Simulation summary

4H-SiC [P63mc], interstitial Ni, 4H polytype, charge +1, spin 1/2, about Cs symmetry, nucleus: C with 4 Si at 1.88 to 1.89 Å, 4.74 Å from the atom with the most spin, mean of 2 alike / HSE06 / isotropic ¹³C hyperfine coupling a: 2.88 MHz / axial ¹³C hyperfine coupling b (A∥ = a + 2b): 1.88 MHz / net spin on the atom (in its Voronoi cell): 0.015 electrons / net s spin on the atom (in its PAW sphere): 0.001 electrons / net p spin on the atom (in its PAW sphere): 0.009 electrons